With PBE0@PBE, we obtain for a (010) slab of ZrHfO4 (space group #7) (15.1-Å-thick slab) a theoretical energy band gap of 6.06 eV.
With DFT (r2SCAN), we obtain for NiCo3Fe3 (space group #107) a density of electronic states g(E) within roughly 0.4 eV on either side of the Fermi level of 0.630 states/eV per atom, a spin polarization around the Fermi energy of -58.63 % and a maximum local spin moment of 2.954 Bohr magnetons.
Calculations on a (110) slab of chalcopyrite CdSiSb2 (6.7-Å-thick slab) with DFT (PBEsol) yield an ionization potential of 4.83 eV.
Calculations on As substituting for Si in ThSi2-type YSi2 (space group I41/amd) (1 in 20) with DFT (r2SCAN) yield a unit cell dimension a of 3.995 Å, a cell parameter along the c axis of 14.59 Å, a mean distance between the dopant and its 3 nearest neighbours of 2.520 Å and a volume change per atom of 1.192 %.
Calculations on a (010) slab of GaAg2S3 (space group #9) (12.0-Å-thick slab) with DFT (r2SCAN) yield a mean NN distance of 2.312 Å, a height difference between the highest and lowest nuclei in the film of 10.61 Å and a smallest interatomic separation of 2.181 Å.
Calculations on a (010) slab of Sn2Ag2Ba3 (space group #12) (12.4-Å-thick slab) with DFT (r2SCAN) yield a work function Φ of 2.66 eV.
With hybrid DFT (HSE06), we obtain for Li4NaNBr2 (space group #166) a theoretical maximum gap around the Fermi energy of 2.519 eV and a theoretical E_gap (HOMO-LUMO) of 2.519 eV.
With r2SCAN+rVV10, we obtain for SnTiNb2S4Se4 (space group #12) an atomic volume of 21.7 Å³/atom.
Calculations on arsenic on the mercury site in wurtz-stannite HgCu2SiS4 (1/4 substitution) with DFT (r2SCAN) yield a cell spin magnetic moment of 1 Bohr magnetons and a maximum local spin moment of 0.348 Bohr magnetons.
With N12, we obtain for SiGe2Sb3Te9 (space group #8) (remark: doubtful: it includes the strain energy of another functional's geometry) a ΔE_f of -0.02 eV per atom.
Calculations on a (110) slab of ZnCdTe2 (space group #26) (7.7-Å-thick slab) with DFT (r2SCAN) yield a surface formation energy of 0.24 J m-2.
With mBEEF, we obtain for a neutral aluminum vacancy (6-fold site) in Al7In6 (space group #166) (26-atom supercell) a density of electronic states g(E) within roughly 0.4 eV on either side of the Fermi level of 0.397 states/eV per atom.
Calculations on a neutral In-on-Te antisite in AgCuIn2Se2Te2 (space group C2) (32-atom cell) with hybrid DFT (HSE06) yield a theoretical E_gap (HOMO-LUMO) of 0.000 eV.
With DFT (r2SCAN), we obtain for antimony on the silicon site in KCsSiH6 (space group #216) (1/8 substitution) (remark: doubtful: the moment doesn't fit the electron count, so bands are partly filled on this k-mesh) a cell spin magnetic moment of 0.750 Bohr magnetons and a maximum local spin moment of 0.070 Bohr magnetons.
With DFT (PBEsol), we obtain for vanadium on the gold site in A15 AuTa3 (V doping level: 6.25%) a density of electronic states g(E) within roughly 0.4 eV on either side of the Fermi level of 1.033 states/eV per atom.
Calculations on oxygen on the nitrogen site (site 1 of 7) in Ti4Hf3N7 (space group #160) (O doping level: 14.3%) with DFT (PBEsol) yield a density of electronic states g(E) within roughly 0.4 eV on either side of the Fermi level of 0.401 states/eV per atom.